Calculated properties

With DFT-r2SCAN, we obtain for a (100) slab of NbNiAl2 [I-4m2] (3.8 Å film) a vacuum work function of 3.98 eV. Calculations on a (100) slab of Al3N2As [Imm2] (6.6 Å film) with DFT-PBE yield a conduction band minimum below the vacuum level of 3.52 eV. Calculations on In6AsP2Sb3 [P31m] with PET-OMAD-S (machine-learned potential) yield a G_Hill of 21.22 GPa, a Young's modulus (Voigt–Reuss–Hill average) of 55.57 GPa, a Γ-point frequency of the computational cell's topmost phonon branch of 297.6 cm^-1, an alloy formation enthalpy from the P3m1 parent compounds In2PSb and In2AsSb of -1.288 meV atom⁻¹, a Poisson's ratio (Voigt–Reuss–Hill average) of 0.309 and a Vickers hardness predicted by an empirical model of 3.205 GPa. Calculations on a neutral Cu interstitial defect (Cu_{i}) in schafarzikite-type NiSb2O4 (28-atom cell) with DFT-PBE (remark: not the ground state; doubtful: the moment doesn't fit the electron count, so bands are partly filled on this k-mesh) yield a total spin moment ms of the cell of 7.667 Bohr magnetons and a highest spin magnetic moment among all atomic sites of 1.542 Bohr magnetons. With DFT-PBEsol, we obtain for the (010) surface of TiPdSi2 [Pmc21] (4.8 Å film) a VBM depth below vacuum of 4.75 eV. Calculations on a substitutional Sb impurity at the Bi site (Sb_{Bi}) in C15 KBi2 (1 in 16) with DFT (LDA) yield a substitution energy of 0.07 eV. With DFT-PBEsol, we obtain for a thin film exposing the (111) face of Ag3Au (about 9 Å thick) (remark: doubtful) a D(E) averaged from about 0.2 eV below to about 0.2 eV above EF of 0.198 states/eV per atom. Calculations on a neutral Ni-on-Si antisite (next to 2 Ir, 2 Ni and 6 Si) in Ir2NiSi6 [C2/m] (36-atom cell, from the pure elements) with revPBE (remark: doubtful: it includes the strain energy of another functional's geometry) yield a ΔEf of 0.84 eV. Calculations on a (001) slab of lithium gallate [P41212] (6.4 Å film) with DFT (LDA) yield a conduction band minimum below the vacuum level of 4.05 eV. Calculations on W3MoS4O4 [Cm] with PBE+D3(BJ) yield a direction-averaged hole mass mh (harmonic mean) of 0.525 mₑ and an alloy formation enthalpy from the Imm2 parent compounds W3MoS8 and W3MoO8 of 54.92 meV atom⁻¹. With DFT (LDA), we obtain for In4SbAsP2 [P-42m] (remark: doubtful) a ΘD (elastic) of 228.1 K. With PW91, we obtain for a (010) slab of MgHf2O5 [Cmcm] (10.4 Å film) a VBM depth below vacuum of 7.27 eV. With DFT-r2SCAN, we obtain for a two-dimensional (2D) nanosheet of Hf2Zr2P4ICl3 (remark: doubtful) a VBM depth below vacuum of 5.86 eV. In experiments on Al2O3 (amorphous), the electron affinity is 3 eV. Calculations on a (100) slab of theta-alumina (17.2 Å film) with DFT-PBEsol yield a conduction band minimum below the vacuum level of 2.52 eV. With DFT-r2SCAN, we obtain for a (001) slab of bcc indium (13.3 Å film) a D(E) averaged from about 0.2 eV below to about 0.2 eV above EF of 0.602 states/eV per atom. Calculations on a substitutional Mg impurity at the Ga site (Mg_{Ga}) (site 3 of 4) in Ag4Ga4S6TeSe [P1] (25% Mg) with DFT-PBE yield a computed largest spacing between adjacent energy levels near the Fermi level of 0.874 eV and a computed HOMO-LUMO gap of 0.000 eV. With rev-vdW-DF2, we obtain for a (110) slab of GaSnTe2 [P4/mmm] (12.2 Å film) a D(E) averaged from about 0.2 eV below to about 0.2 eV above EF of 0.475 states/eV per atom. Calculations on a sheet of AsSbSe2Te [R3m] (3 layers) with r2SCAN+D3(BJ) (remark: doubtful) yield a conduction band minimum below the vacuum level of 4.90 eV. Calculations on the neutral Ti vacancy (V_{Ti}) in tetragonal barium titanate [P4mm] (40-atom cell, from the pure elements) with DFT-PBEsol yield a ΔEf of 14.49 eV. With HSE03, we obtain for a (11-20) slab of GeSi2 [P3m1] (5.9 Å film, hydrogen-capped) a computed bandgap of 2.00 eV. With SevenNet-l3i5 (machine-learned potential), we obtain for a neutral Si-on-Ti antisite (site 1 of 2) in ZrTi3Si8 [C222] (24-atom cell, from the pure elements) a ΔEf of 3.17 eV. With DFT-PBEsol, we obtain for a (11-20) slab of HfWN2 [P-6m2] (4.4 Å film) a nearest-neighbor distance averaged over all atoms of 2.087 angstrom, a vertical distance between the film's topmost and bottommost nuclei of 2.948 angstrom and a min. internuclear distance of 2.016 angstrom. With MACE-MPA-0+D3(BJ) (machine-learned potential), we obtain for a neutral N interstitial defect (N_{i}) in rutile (titanium dioxide) (24-atom cell, O-rich) a ΔEf of 4.21 eV. With DFT-r2SCAN, we obtain for a (010) slab of Zr2NbMoC4 [C2/m] (6.4 Å film) (remark: doubtful: it includes the strain energy of another functional's geometry) a surface energy of 2.96 J m⁻². With DFT-PBE, we obtain for a (0001) slab of InCu3O2 [R-3m] (13.1 Å film) a VBM depth below vacuum of 4.34 eV. Calculations on Cs2Pb2IBr5 [I4/mmm] with PET-OMAD-S+D3(BJ) (machine-learned potential) yield a formation energy from the elements of -1.44 eV/atom. With DFT-r2SCAN, we obtain for PTaC2 [P3m1] a D(E) averaged from about 0.2 eV below to about 0.2 eV above EF of 0.242 states/eV per atom. With DFT-r2SCAN, we obtain for a substitutional As dopant (As_{C}) in hexagonal diamond (carbon) (1 in 48) (remark: doubtful: it includes the strain energy of another functional's geometry) a substitution energy of 9.89 eV. Calculations on a (10-10) slab of NiFe [R-3m] (5.7 Å film) with DFT-r2SCAN (remark: doubtful: it includes the strain energy of another functional's geometry) yield a surface energy of 2.37 J m⁻². With rSCAN, we obtain for a (100) slab of Al2NP [P-4m2] (16.0 Å film) a conduction band minimum below the vacuum level of 4.06 eV. With HSE06@PBE, we obtain for a (110) slab of zirconium silicate [F-43m] (11.7 Å film) a VBM depth below vacuum of 6.83 eV. Calculations on In3GaSe3S [Cm] with SevenNet-l3i5+D3(BJ) (machine-learned potential) yield a V/N of 27.7 Å3/atom.